{"formula": "L12 Ag3In", "xc": "BEEF-vdW", "N(E) within ~0.2 eV of EF [states/eV per atom]": 0.324, "⟨vF⟩ [10⁵ m/s]": 11.77}
{"formula": "Ga5 In3 P8", "sg": "P3m1", "xc": "r2SCAN meta-GGA", "direction-averaged hole mass mh (harmonic mean) [m_0]": 0.309}
{"formula": "LaNiO2", "sg": "P4/mmm", "case": "-1.6% biaxial strain in the (001) plane", "xc": "HSEsol", "calculated bandgap energy [eV]": 0.0}
{"formula": "AgRhS2", "sg": "R3m", "xc": "r2SCAN meta-GGA", "calculated bandgap energy [eV]": 0.8}
{"formula": "stannite-type CuZn2InS4", "case": "+0.8% uniaxial strain along [110]", "xc": "r2SCAN meta-GGA", "E(ε) − E(0) [meV/atom]": 0.343, "σ (uniaxial, tension positive) [GPa]": 0.673}
{"formula": "Cu2 Pb1 S4 Zn1", "sg": "I-42m", "xc": "rSCAN", "calculated bandgap energy [eV]": 0.0}
{"formula": "Fe5Ir", "sg": "C2/m", "xc": "r2SCAN meta-GGA", "average volume per atom [A^3/atom]": 12}
{"formula": "Hf1 Mo2 N6 Nb3", "sg": "P3m1", "xc": "HSE06 hybrid DFT", "average volume per atom [A^3/atom]": 10}
{"formula": "Cl8 Ge1 Si3", "sg": "Pm", "xc": "HSE06+D3", "mass per unit volume [g/cm³]": 2.042, "average distance from each atom to its closest neighbor [angstrom]": 2.065, "a [angstrom]": 6.795, "lattice parameter b [angstrom]": 4.026, "unit cell dimension c [angstrom]": 13.09, "conventional unit cell angle β [degrees]": 90.58}
{"formula": "As1 Cu3 Se2 Te2", "sg": "C2", "xc": "DFT (PBEsol)", "minimum optical phonon frequency ω_min at the Γ point (imaginary modes negative) [cm-1]": 56.48}
{"formula": "Al1 Ga2 N3", "sg": "P3m1", "xc": "G0W0+BSE", "refractive index n at 589 nm with electron-hole interaction": 2.239}
{"formula": "Ag1 Au2 Cu2", "sg": "C2/c", "case": "+1.5% biaxial strain in the (001) plane", "xc": "DFT (PBEsol)", "N(E) within ~0.2 eV of EF [states/eV per atom]": 0.285, "E(ε) − E(0) [meV/atom]": 3.950, "mean in-plane stress σ∥ (positive = tensile) [GPa]": 2.720}
{"formula": "Co1 Fe2 Ge1", "sg": "P4/mmm", "xc": "PET-OMat-S (machine-learned potential)", "B0 [GPa]": 151}
{"formula": "Al4 As3 Ga1 N2", "sg": "I-4m2", "xc": "PET-OMAD-S (machine-learned potential)", "minimum optical phonon frequency ω_min at the Γ point (imaginary modes negative) [cm-1]": 66.27}
{"formula": "Ag2 Au3", "sg": "C2/m", "case": "at 8 GPa", "xc": "r2SCAN-L", "N(E) within ~0.2 eV of EF [states/eV per atom]": 0.251}
{"formula": "Na3TaS2Se2", "sg": "Fmm2", "xc": "DFT (PBEsol)", "calculated minimum vertical band gap [eV]": 1.800}